DFT results

- bare Ru(10-10) surface, MoCl5 adsorbed on a full inhibitor layer of (dimethylamino)trimethylsilane (bound by SiMe3(NMe2) → SiC5H14N* + ½ H2; 2.2 per nm²), less one molecule per cell,, simulation cell cross-section 0.92 nm²: optB88-vdW//r2SCAN+rVV10 (remark: not checked against measurements; its electronic state is in doubt; r2SCAN+rVV10's magnetism here may be an artefact; the inhibitors move aside, over an unknown barrier) molecular adsorption energy, E(surface + molecule) − E(surface) − E(molecule) -5.82 eV
- OH-terminated disordered RuO2 layer on Ru(0001) at 3.8 OH/nm², modelling native ruthenium oxide, reaction C3H9OSi* + H* → C3H10OSi at a full inhibitor layer of (dimethylamino)trimethylsilane (bound by SiMe3(NMe2) + H* → SiC3H9* + C2H7N; 2.5 per nm²), simulation cell cross-section 1.57 nm²: r2SCAN+rVV10 (remark: its electronic state is in doubt; one patch of a glass that a learned potential made) dTS(H–O) of the bond formed in the reaction 1.30 Å, dTS(O–H) of the bond cleaved in the reaction 1.17 Å, O-Ru interatomic distance at the TS geometry (shorter of two bonds broken in the reaction) 2.05 Å, oxygen–ruthenium distance in the transition state for the longer of the two such bonds broken in the reaction 3.83 Å, lower bound on the imaginary frequency along the reaction coordinate at the transition state 1036 1/cm, ΔZPE‡ -0.16 eV
- Si0.5Ge0.5(100) with OH on each dimer's Si and H on its Ge, on alternate sides of the row, reaction Ge-H* + Ru(EtCp)2 → Ge-Ru(EtCp)* + EtCpH (Ru(EtCp)2 = bis(ethylcyclopentadienyl)ruthenium), lateral cell area 1.22 nm², under 10 Pa of gas: transition-state theory on r2SCAN+rVV10 (remark: this method missed its lab check on sticking probabilities; a lower path may exist; crowded by its periodic images; one random arrangement of the alloy) log10 of the net rate per site in s⁻¹ at 150 °C, for this reaction in the absence of competing ones -15.6, log10 of the net rate per site in s⁻¹ at 250 °C, for this reaction in the absence of competing ones -12.8, log10 of the net rate per site in s⁻¹ at 350 °C, for this reaction in the absence of competing ones -10.9, log10 of the net rate per site in s⁻¹ at 450 °C, for this reaction in the absence of competing ones -9.4
- bare Mo(110) surface, H2 adsorbed on a full inhibitor layer of pyridine (bound by pyridine → C5H4N* + ½ H2; 4.6 per nm²), simulation cell cross-section 1.54 nm²: RPBE//r2SCAN+rVV10 (remark: r2SCAN+rVV10 missed its lab check on layers' densities and losses) molecular adsorption energy, E(surface + molecule) − E(surface) − E(molecule) 0.06 eV